Calculated properties

TASK gives orthorhombic Ba<sub>4</sub>YSbO<sub>8</sub> (Cmmm, no. 65) (remark: doubtful) an average electron effective mass of 0.56 m₀.

r²SCAN+D3(BJ) predicts that ZrMo2Se8 (P-3m1) has an average electron effective mass of 0.72 m₀.

GAM gives rhombohedral SrPbF<sub>6</sub> (strontium hexafluoroplumbate(IV)) (R-3, no. 148) an average electron effective mass of 0.97 m₀.

DFT (r2SCAN) predicts that monoclinic LiAgPb<sub>2</sub>S<sub>3</sub> (Cm, no. 8) has an average electron effective mass of 0.29 m₀.

vdW-DF2 gives monoclinic Sb<sub>2</sub>O<sub>3</sub> (diantimony trioxide) (P2<sub>1</sub>/m, no. 11) an average electron effective mass of 1.41 m₀.

r²SCAN+D3(BJ) predicts that triclinic C<sub>12</sub>H<sub>4</sub>F<sub>4</sub>Cl<sub>2</sub>Se<sub>2</sub> (P-1, no. 2) (-1.5% [010] uniaxial strain) (remark: doubtful) has an average electron effective mass of 4.37 m₀.

DFT-LDA gives KTlGe2H6 (Pm) (remark: doubtful) an average electron effective mass of 0.32 m₀.

DFT (r2SCAN) gives monoclinic SrTa<sub>2</sub>Nb<sub>2</sub>O<sub>11</sub> (Cm, no. 8) an average electron effective mass of 3.59 m₀.

DFT (r2SCAN) predicts that Mg3SnSe2Te2 (R3m) (+2.4% biaxial strain in the (11-20) plane, other dimensions held) has an average electron effective mass of 0.26 m₀.

DFT (r2SCAN) gives tetragonal CsKCa<sub>2</sub>As<sub>2</sub> (P4mm, no. 99) an average electron effective mass of 0.27 m₀.

TASK gives orthorhombic La<sub>2</sub>O<sub>3</sub> (lanthanum(III) oxide) (Pnma, no. 62) an average electron effective mass of 0.83 m₀.

r²SCAN+D3(BJ) gives C10H2Cl2O2S2 (C2/c) an average electron effective mass of 3.68 m₀.

TASK gives trigonal TeAsI (P3m1, no. 156) an average electron effective mass of 1.01 m₀.

DFT (PBEsol) predicts that trigonal PbTeWO<sub>6</sub> (P3, no. 143) (remark: doubtful: two programs disagree under PBEsol) has an average electron effective mass of 1.28 m₀.

DFT (PBEsol) gives Zn₂Cd₂SSeTe₂ (Amm2) an average electron effective mass of 0.07 m₀.

r²SCAN+D3(BJ) predicts that triclinic C<sub>8</sub>H<sub>6</sub>N<sub>2</sub>O<sub>2</sub>S<sub>4</sub> (P-1, no. 2) has an average electron effective mass of 0.99 m₀.

DFT (PBEsol) gives trigonal YLuSc<sub>2</sub>O<sub>6</sub> (P-3m1, no. 164) an average electron effective mass of 0.88 m₀.

DFT-LDA gives a free-standing 2D crystal of MgCl<sub>2</sub> (magnesium dichloride) an average electron effective mass of 0.38 m₀.

DFT (PBEsol) gives AgBi3O6 (P2/m) (remark: doubtful) an average electron effective mass of 3.92 m₀.

TASK predicts that orthorhombic SrCu<sub>3</sub>InS<sub>4</sub> (Ama2, no. 40) has an average electron effective mass of 0.32 m₀.

DFT (PBEsol) predicts that rhombohedral Sc<sub>3</sub>InAlN<sub>5</sub> (R3m, no. 160) has an average electron effective mass of 0.45 m₀.

mBJ predicts that Sc2PbZrO6 (R3) (remark: doubtful) has an average electron effective mass of 2.43 m₀.

DFT (PBEsol) predicts that Hf2SnSiO8 (P2/m) has an average electron effective mass of 0.45 m₀.

DFT (r2SCAN) predicts that K2CaSnO4 (P2/m) has an average electron effective mass of 0.36 m₀.

DFT (PBEsol) predicts that orthorhombic Hf<sub>2</sub>TiSiO<sub>8</sub> (Cmm2, no. 35) (remark: doubtful) has an average electron effective mass of 1.37 m₀.

DFT (PBEsol) predicts that orthorhombic CsGaTe<sub>2</sub> (Ama2, no. 40) ([100]–[001] shear strain: +1.5%) has an average electron effective mass of 0.67 m₀.

DFT (r2SCAN) gives ordered K₀.₅Rb₂.₅AgBr₂ (No. 12) (-2.25% uniaxial strain parallel to [100]) an average electron effective mass of 0.68 m₀.

GLLB-SC predicts that tetragonal BaSrSnS<sub>4</sub> (I4mm, no. 107) has an average electron effective mass of 0.50 m₀.

vdW-DF3-opt2 predicts that monoclinic SbCl<sub>5</sub> (antimony(V) chloride) (P2<sub>1</sub>/c, no. 14) has an average electron effective mass of 0.86 m₀.

DFT (PBEsol) predicts that orthorhombic KAlHf<sub>2</sub>O<sub>6</sub> (Amm2, no. 38) has an average electron effective mass of 0.49 m₀.

DFT (r2SCAN) predicts that monoclinic HfZr<sub>3</sub>Se<sub>12</sub> (Cm, no. 8) (+3% axial strain along [010] at fixed cross-section) (remark: doubtful) has an average electron effective mass of 0.49 m₀.

TASK gives cubic ScGaBr<sub>6</sub> (Fm-3m, no. 225) an average electron effective mass of 0.44 m₀.